S2SeTh3 (#187) / r2SCAN / volume per atom 25 Å³ per atom
SrO2 (C2) / r2SCAN / ρ 4.42 g cm⁻³ / formation energy ΔE_cp relative to the most competing phases 221 meV per atom / cohesive energy (E_coh) 4.37 eV/atom [experimental value: SrO2 (tetragonal, I4/mmm): density = 4.7 g/cm³]
O6Re2Ru (#136), double counting: following, bands: pbesol, kelvin: 600 / PBEsol+DMFT at 600 K / proportion of states on the magnetic ions at the poorer edge of the DMFT band gap, defined as 0 if the gap is absent or set by a broad band 0.00 %
CrCuFePtW4 (#28) / r2SCAN / computed band-gap energy 0.0 eV
HfO6Sn2Zr (#11) / r2SCAN+rVV10 / volume per atom 15 Å³ per atom
O6SnZr2 (#60) / r2SCAN+rVV10 / computed band-gap energy 4.5 eV
La3O13PaTh3 (#146) / r2SCAN / modulus of rigidity (G) 72 GPa / Young modulus 188 GPa
BeLi5Mn2N3S (#7) / r2SCAN / ρ 2.88 g cm⁻³ / formation energy ΔE_cp relative to the most competing phases 107 meV per atom / cohesive energy (E_coh) 3.77 eV/atom